Computed values

CsNaS2 (Imm2)
functional: PBEsol
lowest Γ-point phonon frequency excluding acoustic modes (imaginary reported as negative): 81.80 1/cm
average high-frequency dielectric constant: 3.160
isotropically averaged refractive index n(λ → ∞): 1.778

Mg2Sb2O7 (C2/m)
functional: PBEsol
lowest Γ-point phonon frequency excluding acoustic modes (imaginary reported as negative): 27.21 1/cm
average high-frequency dielectric constant: 3.554
isotropically averaged refractive index n(λ → ∞): 1.885

TaAu (Cmcm), on the lattice of TaPt
functional: PET-OMat-S (machine-learned potential)
lowest Γ-point phonon frequency excluding acoustic modes (imaginary reported as negative): 64.97 1/cm

TiPd2 (Immm)
functional: PBEsol
lowest Γ-point phonon frequency excluding acoustic modes (imaginary reported as negative): 129.2 1/cm

K2Na2MgZn3P4 (Fmm2), +3% [100] uniaxial strain, lateral dimensions fixed
functional: HSE06
lowest Γ-point phonon frequency excluding acoustic modes (imaginary reported as negative): 89.86 1/cm

fluorite CeO2, under biaxial strain of -4.5% in the (110) plane
functional: LDA+U
lowest Γ-point phonon frequency excluding acoustic modes (imaginary reported as negative): 312.6 1/cm
average high-frequency dielectric constant: 6.491
isotropically averaged refractive index n(λ → ∞): 2.548
expt.: unstrained CeO2 (Fm-3m): refractive index = 2.404 (at 800 nm); unstrained CeO2 (fluorite, Fm-3m): electronic permittivity = 5.31

AgCu7 (P4/mmm)
functional: SevenNet-0 (machine-learned potential)
lowest Γ-point phonon frequency excluding acoustic modes (imaginary reported as negative): 55.26 1/cm

MoIr3 (P63/mmc), -0.75% biaxial strain in the (0001) plane
functional: PBEsol
lowest Γ-point phonon frequency excluding acoustic modes (imaginary reported as negative): 108.9 1/cm

Ba2N2F (C2/c)
functional: HSE06
lowest Γ-point phonon frequency excluding acoustic modes (imaginary reported as negative): 61.76 1/cm

KRhO2 (R3m)
functional: MACE-MPA-0 (machine-learned potential)
lowest Γ-point phonon frequency excluding acoustic modes (imaginary reported as negative): 96.13 1/cm

SrMgS2O8 (R-3), under biaxial strain of +3% in the (0001) plane
functional: PBEsol
lowest Γ-point phonon frequency excluding acoustic modes (imaginary reported as negative): 70.16 1/cm

C2N2 (Pbca), external pressure of 4 GPa
functional: r²SCAN+D3(BJ)
lowest Γ-point phonon frequency excluding acoustic modes (imaginary reported as negative): 75.68 1/cm

PtAl5 (C2/m)
functional: PBEsol
lowest Γ-point phonon frequency excluding acoustic modes (imaginary reported as negative): 91.20 1/cm
e-ph coupling constant: 0.490
electron mean free path at 300 K: 10.21 nm

MoSSe (Cm), +1.5% biaxial strain in the (100) plane
functional: CHGNet 0.3.0+D3(BJ) (machine-learned potential)
lowest Γ-point phonon frequency excluding acoustic modes (imaginary reported as negative): 102.7 1/cm

Sr6AuN (C2/m)
functional: LDA
lowest Γ-point phonon frequency excluding acoustic modes (imaginary reported as negative): 50.42 1/cm

Rh2Ni2Mg3In (Fmmm)
functional: r2SCAN
lowest Γ-point phonon frequency excluding acoustic modes (imaginary reported as negative): 75.92 1/cm